First-principles data

## Ta6C5 in C2/m
DFT (r2SCAN) results
V/N: 12.0 A^3/atom

## Sr2Cu2O5 in Pbam, (111) surface plane
DFT (r2SCAN) results
vacuum work function: 5.50 eV

## Pt3CTe in Pc
r2SCAN+rVV10 results
V/N: 17.5 A^3/atom

## BaCo2RuO5 in Cm
r2SCAN+U results
remark: the magnetic order is undecided
spin polarization ratio at the Fermi energy (absolute value): 1 %